crystal, case, functional, remark, result
(101) surface of α-cristobalite SiO2 with 4.9 Si–H bonds per nm², "reaction Si-H* + Hf(NEtMe)4 → Si-Hf(NEtMe)3* + HNEtMe (Hf(NEtMe)4 = tetrakis(ethylmethylamido)hafnium), 1.63 nm² slab cell, gas phase at 10 Pa", transition-state theory on HSE06-D3(BJ)//r2SCAN+rVV10, r2SCAN+rVV10 missed its lab check on sticking probabilities; with estimated vibrations, "log10 of the net rate per site in s⁻¹, ignoring competing reactions (150 °C) -12.7; log10 of the net rate per site in s⁻¹, ignoring competing reactions (250 °C) -11.5; log10 of the net rate per site in s⁻¹, ignoring competing reactions (350 °C) -10.6; log10 of the net rate per site in s⁻¹, ignoring competing reactions (450 °C) -10.0"
bare ruthenium(0001), "reaction Si(OH)(OtBu)3 → C12H27O4Si* + H* (by O-H scission; Si(OH)(OtBu)3 = tris(tert-butoxy)(hydroxy)silane) at a full inhibitor layer of (dimethylamino)trimethylsilane (bound by SiMe3(NMe2) → SiC5H14N* + ½ H2; 1.9 per nm²), less one molecule per cell,, 1.57 nm² slab cell, gas phase at 10 Pa", transition-state theory on rev-vdW-DF2//r2SCAN+rVV10, not checked against measurements; an unconfirmed saddle; assumes that the H is carried off; with estimated vibrations, "log10 of the net rate per site in s⁻¹, ignoring competing reactions (150 °C) 4.2; log10 of the net rate per site in s⁻¹, ignoring competing reactions (250 °C) 4.0; log10 of the net rate per site in s⁻¹, ignoring competing reactions (350 °C) 3.5"
bare (100) face of TiN, "reaction [C8H17O3P]H* + MoCl5 → [C8H17O3P]MoCl4* + HCl at a full inhibitor layer of octylphosphonic acid (bound by OctPO3H2 → PC8H18O3* + ½ H2; 5.0 per nm²), less one molecule per cell,, 1.78 nm² slab cell, gas phase at 10 Pa", transition-state theory on r2SCAN+rVV10, "not checked against measurements; an unconfirmed saddle; each molecule is taken to wait as the bound ion; the adsorbed precursor is ionized, so this holds only at about one per cell; the separated products may be too high; with estimated vibrations", "log10 of the net rate per site in s⁻¹, ignoring competing reactions (250 °C) 1.2; log10 of the net rate per site in s⁻¹, ignoring competing reactions (400 °C) 1.3; log10 of the net rate per site in s⁻¹, ignoring competing reactions (550 °C) 0.7"
"Si0.5Ge0.5(100) with OH on each dimer's Si and H on its Ge, on alternate sides of the row", "reaction O-H* + Ru(tmm)(CO)3 → O-Ru(CO)3(tmm·H)* (Ru(tmm)(CO)3 = tricarbonyl(trimethylenemethane)ruthenium) at a full inhibitor layer of (dimethylamino)trimethylsilane (bound by SiMe3(NMe2) + H* → SiC3H9* + C2H7N; 3.3 per nm²), less one molecule per cell,, 1.22 nm² slab cell, gas phase at 10 Pa", transition-state theory on r2SCAN+rVV10, "not checked against measurements; one random arrangement of the alloy; the product can fall back, so it assumes a further step that takes 1 s; with estimated vibrations", "log10 of the net rate per site in s⁻¹, ignoring competing reactions (150 °C) -14.5; log10 of the net rate per site in s⁻¹, ignoring competing reactions (250 °C) -14.4; log10 of the net rate per site in s⁻¹, ignoring competing reactions (350 °C) -14.4"
bare tungsten(110), "reaction Mo(NtBu)2(NMe2)2 → Mo(NtBu)(NMe2)2* + NtBu* (Mo(NtBu)2(NMe2)2 = bis(tert-butylimido)bis(dimethylamido)molybdenum) at a full inhibitor layer of butanethiol (bound by BuSH → C4H9S* + ½ H2; 6.1 per nm²), less one molecule per cell,, 1.48 nm² slab cell, gas phase at 10 Pa", transition-state theory on rev-vdW-DF2//r2SCAN+rVV10, "not checked against measurements; a surface atom is drawn up, over an unknown barrier; from a constrained structure, not a true saddle; its electronic state is in doubt; the final products' energy is unknown; the reference layer relaxed to a lower form; with estimated vibrations", "log10 of the net rate per site in s⁻¹, ignoring competing reactions (150 °C) -93.0; log10 of the net rate per site in s⁻¹, ignoring competing reactions (250 °C) -76.5; log10 of the net rate per site in s⁻¹, ignoring competing reactions (350 °C) -65.3"
"bare CoSi2(111), ending in a Si-Co-Si trilayer", "reaction HfCl4 → HfCl3* + Cl* at a full inhibitor layer of aniline (bound by aniline → C6H6N* + H*; 3.6 per nm²), less one molecule per cell,, 1.10 nm² cell, gas at 10 Pa", transition-state theory on optB88-vdW//r2SCAN+rVV10, "not checked against measurements; an unconfirmed saddle; the product can fall back, so it assumes a further step that takes 1 s; with estimated vibrations", "log10 of the net rate per site in s⁻¹, ignoring competing reactions (150 °C) 0.1; log10 of the net rate per site in s⁻¹, ignoring competing reactions (250 °C) -2.2; log10 of the net rate per site in s⁻¹, ignoring competing reactions (350 °C) -3.9"
aminated m-HfO2(001) slab carrying bridge-bonded NH2 (3.8 nm⁻²) and bridge-bonded OH (3.8 nm⁻²), "reaction O-H* + MoO2Cl2 → O-MoO2Cl* + HCl at a full inhibitor layer of aniline (bound by aniline + NH2* → C6H6N* + NH3; 3.8 per nm²), less one molecule per cell,, 1.06 nm² slab cell, gas phase at 10 Pa", transition-state theory on r2SCAN+rVV10, "not checked against measurements; from a constrained structure, not a true saddle; the slab has a lower form; the true top may be higher; with estimated vibrations", "log10 of the net rate per site in s⁻¹, ignoring competing reactions (250 °C) -0.4; log10 of the net rate per site in s⁻¹, ignoring competing reactions (400 °C) 0.1; log10 of the net rate per site in s⁻¹, ignoring competing reactions (550 °C) 0.0"
bare copper(111), "reaction Ru(tmm)(CO)3 → Ru(tmm)(CO)2* + CO* (Ru(tmm)(CO)3 = tricarbonyl(trimethylenemethane)ruthenium) at a full inhibitor layer of isopropanol (bound by iPrOH → C3H7O* + ½ H2; 3.4 per nm²), 1.48 nm² slab cell, gas phase at 10 Pa", transition-state theory on r2SCAN+rVV10, "not checked against measurements; from a constrained structure, not a true saddle; the inhibitors move aside, over an unknown barrier; the product can fall back, so it assumes a further step that takes 1 s; the top may be a constrained point on the way into the layer; with estimated vibrations", "log10 of the net rate per site in s⁻¹, ignoring competing reactions (150 °C) -16.8; log10 of the net rate per site in s⁻¹, ignoring competing reactions (250 °C) -16.1; log10 of the net rate per site in s⁻¹, ignoring competing reactions (350 °C) -15.6"
"amorphous MoO3 with 4.1 OH per nm² (a model of molybdenum's native oxide), carrying the product of Ru(PhEt)(Et-chd) → Ru(PhEt)* + Et-chd", "reaction Ru(PhEt)* + H2 → RuH(PhEt)* + H* (with that H on an atom that held the fragment), 1.46 nm² slab cell, gas phase at 10 Pa", transition-state theory on optB88-vdW//r2SCAN+rVV10, "not checked against measurements; a lower path may exist; a structure isn't fully relaxed; from a constrained structure, not a true saddle; includes a rearrangement of the surface; its electronic state is in doubt; one patch of a glass that a learned potential made; the precursor's own reaction is doubtful; the product can fall back, so it assumes a further step that takes 1 s; with estimated vibrations", "log10 of the net rate per site in s⁻¹, ignoring competing reactions (150 °C) -12.4; log10 of the net rate per site in s⁻¹, ignoring competing reactions (250 °C) -12.0; log10 of the net rate per site in s⁻¹, ignoring competing reactions (350 °C) -11.7; log10 of the net rate per site in s⁻¹, ignoring competing reactions (450 °C) -11.4"
amorphous-like RuO2 layer on Ru(0001) with 3.8 surface OH per nm² (modelling Ru's native oxide), "reaction O-H* + HfCp(OMe)3 → O-Hf(OMe)3* + CpH (HfCp(OMe)3 = (cyclopentadienyl)trimethoxohafnium), 1.57 nm² slab cell, gas phase at 10 Pa", transition-state theory on optB88-vdW//r2SCAN+rVV10, r2SCAN+rVV10 missed its lab check on sticking probabilities; includes a change of the surface's moments; includes a rearrangement of the surface; its electronic state is in doubt; one patch of a glass that a learned potential made; other bonds change too; with estimated vibrations, "log10 of the net rate per site in s⁻¹, ignoring competing reactions (150 °C) -3.6; log10 of the net rate per site in s⁻¹, ignoring competing reactions (250 °C) 0.4; log10 of the net rate per site in s⁻¹, ignoring competing reactions (350 °C) 1.3; log10 of the net rate per site in s⁻¹, ignoring competing reactions (450 °C) 0.3"
amorphous Si3N4 with 4.3 NH2 and 4.3 NH per nm², "reaction N-H* + Ru(EtCp)2 → N-Ru(EtCp)* + EtCpH (Ru(EtCp)2 = bis(ethylcyclopentadienyl)ruthenium) at a full inhibitor layer of phenol (bound by phenol → C6H5O* + H*; 1.7 per nm²), 1.16 nm² cell, gas at 10 Pa", transition-state theory on optB88-vdW//r2SCAN+rVV10, not checked against measurements; its edge-sharing tetrahedra may be unusually reactive; one patch of a glass that a learned potential made; the slab has a lower form; with estimated vibrations, "log10 of the net rate per site in s⁻¹, ignoring competing reactions (150 °C) -16.8; log10 of the net rate per site in s⁻¹, ignoring competing reactions (250 °C) -13.5; log10 of the net rate per site in s⁻¹, ignoring competing reactions (350 °C) -11.5"
wurtzite ZnO(0001) surface hydroxylated with 5.6 OH/nm² at bridging sites, "reaction MoO2Cl2 → MoO2Cl* + Cl* at a full inhibitor layer of (dimethylamino)trimethylsilane (bound by SiMe3(NMe2) + H* → SiC3H9* + C2H7N; 2.8 per nm²), less one molecule per cell,, 1.44 nm² slab cell, gas phase at 10 Pa", transition-state theory on HSE06-D3(BJ)//r2SCAN+rVV10, "not checked against measurements; the polar slab has an unscreened field; the product can fall back, so it assumes a further step that takes 1 s; with estimated vibrations", "log10 of the net rate per site in s⁻¹, ignoring competing reactions (250 °C) 3.9; log10 of the net rate per site in s⁻¹, ignoring competing reactions (400 °C) 3.3; log10 of the net rate per site in s⁻¹, ignoring competing reactions (550 °C) 2.9"